Computed values

B2 TiRu [Pm-3m], Fe substituting for Ru, 1 in 16 | DFT (PBEsol) | ΔE_sub 0.67 eV
Zr2TiZn3, slab cut parallel to the (101) plane, thickness ≈ 12 Å, indexed as {310} in the underlying cubic cell, Cu substituted for the outermost Zn | DFT (PBEsol) (remark: doubtful: the cells may be in different spin or electronic states, so their differences needn't come from the stated change) | net magnetic moment μ 0.18 Bohr magnetons per atom
RuRh2Al3 [No. 123], neutral B at an interstitial site (B_i), cell size N_atoms = 24 | optB86b-vdW | DOS near EF (about ±0.4 eV) 0.258 states/eV per atom
Zr2MoCu [No. 123], (110) slab, 7.1 Å thick layer | MACE-MPA-0 (machine-learned potential) | surface formation energy 1.82 J m⁻²
Ti5NbRu6 [Immm], (001) surface, 13.0 Å film | DFT (PBEsol) | surface formation energy 2.75 J m⁻²
MgHgBeS3 [P3m1], (11-20) surface, 7.7 Å film | r2SCAN meta-GGA | mean nearest-neighbour (NN) spacing 2.242 Å | distance between the top and bottom atomic planes of the slab 6.577 Å | min. internuclear distance 2.038 Å
Zr4ZnIn [No. 12] | r2SCAN meta-GGA | formation energy from the elements -0.23 eV/atom
IrRh8 [I4/mmm], neutral O interstitial, 27-atom cell, Ir-rich | DFT (PBEsol) | formation energy 1.84 eV